Q: What does r2SCAN meta-GGA give for BaCaNI (space group R3m)?
A: The computed E_gap is 2.04 eV.

Task: estimate the HSE06 hybrid DFT result for orthorhombic potassium rhodanide.
Answer: computed E_gap 5.21 eV

Q: What does r2SCAN+rVV10 give for Hf6PdZn (space group Pm-3, #200)?
A: The computed E_gap is 0.00 eV.

Task: estimate the HSE06 hybrid DFT result for Nd15Bi2O4(AsO4)15 (space group P1, #1) (remark: 4f levels left out).
Answer: computed E_gap 3.72 eV

Task: estimate the HSE06 hybrid DFT result for Ba2BiAlS5 (space group Pnma, #62).
Answer: computed E_gap 3.33 eV

Task: estimate the GW (G0W0 from r2SCAN) result for KScSe2 (space group R-3m, #166) (start: r²SCAN).
Answer: computed E_gap 3.03 eV

Task: estimate the HSE06 hybrid DFT result for LiAlW2N4 (space group Pnnm, #58).
Answer: computed E_gap 1.31 eV

Q: What does r2SCAN meta-GGA give for ZrW2O6 (space group P21/c, #14)?
A: The computed E_gap is 0.00 eV.